Within PET-OMat-S (machine-learned potential), BaSrGeS4 in P21/m is found to have an E_form of -1.5 eV atom⁻¹. HfZr₂Cr₂N₅ in C2/m, #12 was studied in PET-OMat-S (machine-learned potential), where its E_form equals -1.2 eV atom⁻¹. CaLa2Ni4Ga2 in C2/m was studied in r²SCAN, where its E_form equals -0.5 eV atom⁻¹. SrScAgTe2Se in Cmc21 was studied in GGA-PBEsol, where its E_form equals -1.2 eV atom⁻¹. Within GGA-PBEsol, Ba₄Cu₂O₄IClBr₂ in Amm2, #38 (remark: doubtful: it relaxed to a cell whose proportions differ from the given one's by over 8%) is found to have an E_form of -2.0 eV atom⁻¹. Mg₃Hf₂TaN₆ in C2/m, #12 was studied in r²SCAN, where its E_form equals -1.5 eV atom⁻¹. Within LDA, Ca₃Mg₂Ga₄ in C2/m, #12 (remark: doubtful: it includes the strain energy of another functional's geometry) is found to have an E_form of -0.4 eV atom⁻¹. LaZnSi in P-6m2 was studied in GAM (remark: doubtful: it includes the strain energy of another functional's geometry), where its E_form equals -0.3 eV atom⁻¹. Within r²SCAN+SOC, LaIr₂PdAl₄ in R3̄m, #166 (remark: doubtful: it includes the strain energy of another functional's geometry) is found to have an E_form of -0.9 eV atom⁻¹. Within GGA-PBEsol, ordered Mo₁.₅W₀.₅Sb₃ in Cm, #8 is found to have an E_form of 0.0 eV atom⁻¹. A 2D sheet of Pt₃SeS₅ in Cm, #8 (1 layer) was studied in r²SCAN+D3(BJ), where its E_form equals -0.4 eV atom⁻¹. Mn₄FeNi₅ in P4/mmm, #123 was studied in HSE06 (remark: doubtful: it includes the strain energy of another functional's geometry), where its E_form equals -0.3 eV atom⁻¹. HfRu₂Si₂ in I4/mmm, #139 was studied in r²SCAN, where its E_form equals -0.8 eV atom⁻¹. Pb2ZrSnO6 in R3 was studied in LDA, where its E_form equals -2.3 eV atom⁻¹. Within GGA-PBEsol, Zr3Pd3PtAs4 in Cm is found to have an E_form of -0.8 eV atom⁻¹. Within r²SCAN, PbCd₃SeS₃ in Cm, #8 is found to have an E_form of -0.7 eV atom⁻¹. Within GGA-PBEsol, a 2D sheet of Bi₂SbGaTe₆ in Pm, #6 (1 layer) (remark: doubtful: it includes the strain energy of another functional's geometry) is found to have an E_form of -0.1 eV atom⁻¹. Within PET-OMat-S (machine-learned potential), AgNiPd₃Sn in R3m, #160 is found to have an E_form of -0.1 eV atom⁻¹. Within PET-MAD-S 1.6 (machine-learned potential), SnSi₃C in Imm2, #44 is found to have an E_form of 0.4 eV atom⁻¹. PtAuAl2 in P21/c was studied in HSE06, where its E_form equals -0.8 eV atom⁻¹. Ba4NaAgLi2Te4F4 in I-42m was studied in HSE06, where its E_form equals -2.4 eV atom⁻¹. BaPtGaSnGe in Aem2, #39 was studied in HSE06, where its E_form equals -0.7 eV atom⁻¹. BaSr₅Au₄Zn₄As₈ in C2/m, #12 was studied in PET-MAD-S 1.6+D3(BJ) (machine-learned potential), where its E_form equals -0.9 eV atom⁻¹. CrMnIrSi in F4̄3m, #216 was studied in vdW-DF-cx (remark: doubtful: it includes the strain energy of another functional's geometry), where its E_form equals -0.4 eV atom⁻¹. Within HSE06, RaSr₂Cd₆As₆ in P3̄1m, #162 is found to have an E_form of -0.7 eV atom⁻¹. In2Al2PAs3 in P3m1 was studied in MS-B86bl (remark: doubtful: it includes the strain energy of another functional's geometry), where its E_form equals -0.4 eV atom⁻¹. Within r²SCAN+rVV10, SrMg₂CrN₄ in Pmn2₁, #31 is found to have an E_form of -0.9 eV atom⁻¹. Within PET-OMAD-S (machine-learned potential), Rb₂K₂AuBr₂Cl in P2/m, #10 is found to have an E_form of -1.4 eV atom⁻¹. Within GGA-PBEsol, FeCoSi in Pnma, #62 is found to have an E_form of -0.5 eV atom⁻¹. Within r²SCAN+SOC, TiPd5Cu2 in I4/mmm (remark: doubtful: it includes the strain energy of another functional's geometry) is found to have an E_form of -0.4 eV atom⁻¹. Within r²SCAN, Ru₂Co₂CuAl₅ in P4/mmm, #123 is found to have an E_form of -0.6 eV atom⁻¹. Within LDA, ScSbS₃ in P2₁/m, #11 (remark: doubtful: it includes the strain energy of another functional's geometry) is found to have an E_form of -1.2 eV atom⁻¹.